formula; space group; system; method; remark; result; experiment
RbK2Ni2F7; I4/mmm; -; r2SCAN; -; net spin moment 0.0 μB per atom; -
GaAl2N3; P3m1; P3m1 order with 33% unlike pairs; LDA; -; mean atomic volume 11 Å^3/atom; -
As3 Ga4 N1; P-43m; -; CHGNet 0.3.0 (machine-learned potential); -; "Vickers hardness (empirical model) 1.532 GPa; polycrystalline P-wave velocity 3.244 km/s; S-wave velocity of the polycrystalline material 1.393 km/s; Debye temperature derived from elastic moduli 171.1 K"; -
SnSi7; Amm2; -; GFN1-xTB (tight binding); -; mean atomic volume 23 Å^3/atom; -
cubic SRO; -; -; LDA; doubtful: it includes the strain energy of another functional's geometry; formation energy -2.3 eV per atom; -
CdGeO2; P4/nmm; -; rev-vdW-DF2; doubtful; hole effective mass (harmonic mean over directions) 1.253 m_0; -
potassium iron(II) fluoride; P4/mmm; -; PBEsol; -; "cell parameter a 4.071 Å; c-axis lattice parameter 4.138 Å; density 3.679 g/cm^3; mean NN distance 2.211 Å; shortest center-to-vertex distance in the K coordination polyhedron 2.879 Å; longest K–X distance (X = first-shell neighbor) 2.903 Å"; -
ordered HfTa0.5Nb0.5N2; P3m1; P3m1 ordered phase, 20% dissimilar pairs; PET-MAD-S 1.6 (machine-learned potential); -; mean atomic volume 11 Å^3/atom; -
hcp Pd; P63/mmc; -; WC; -; "N(E) within ~0.2 eV of EF 2.455 states/eV per atom; Fermi-surface average of vF 2.369 10⁵ m/s"; -
CaCd2Sb2; P-3m1; -; PBE; -; B0 39 GPa; -
Cd2As2O7; Fd-3m; -; PBE+D3; -; N(E) within ~0.4 eV of EF 0.099 states/eV per atom; -
Nb6AlBi; Pm-3; -; PBEsol; -; "density 9.205 g/cm^3; mean NN distance 2.615 Å; cell parameter a 5.231 Å; mean distance d_avg of the 12 nearest atoms from the Bi site 2.948 Å"; -
Hf3 O1; R-3c; -; r2SCAN; -; formation energy -1.5 eV per atom; -
M'-yttrium tantalate; -; pressurized to 7.5 GPa; PBE; -; hole effective mass (harmonic mean over directions) 1.880 m_0; -
C5 Nb2 Si3; R3m; pressurized to 6 GPa; PBEsol; -; mean atomic volume 11 Å^3/atom; -
Co1 Ni2 Pt1; R3m; -; PET-OMat-S (machine-learned potential); without LO-TO splitting; highest optical phonon frequency at Γ 276 cm⁻¹; -
IrAgCd4Al2; R3m; -; PBEsol; -; mean atomic volume 19 Å^3/atom; -
hexagonal InGaO3; P6_3/mmc; (0001) biaxial strain, ε = -1%; PBEsol; without LO-TO splitting; highest optical phonon frequency at Γ 646 cm⁻¹; -
Co1 Ni4 Si10; C2/m; -1.5% strain applied along the [010] axis; MACE-MPA-0 (machine-learned potential); -; mean atomic volume 13 Å^3/atom; -
ordered In0.5Ga0.5Sb; P3m1; +2% equibiaxial strain in (0001), other strain components zero; WC; -; "energy difference ΔE with respect to the unstrained lattice 8.359 meV/atom; average in-plane stress (tensile positive) 2.002 GPa"; -
La4N2O3; P-6m2; at 1.5 GPa; PBE; -; "cell parameter a 7.290 Å; c-axis lattice parameter 3.549 Å; density 6.423 g/cm^3; mean NN distance 2.441 Å; shortest center-to-vertex distance in the N coordination polyhedron 2.698 Å; longest N–X distance (X = first-shell neighbor) 2.808 Å"; -
ordered Si0.5Ge0.5S0.25Se1.75; Cm; -; r2SCAN+rVV10; doubtful: it includes the strain energy of another functional's geometry; formation energy -0.3 eV per atom; -
Ga13 Ge2; R-3m; -; PBE; -; mean atomic volume 24 Å^3/atom; -
zinc-blende cadmium selenide; -; -; r2SCAN; -; B0 52 GPa; CdSe (P63mc): bulk modulus 53.2 GPa (ultrasonics)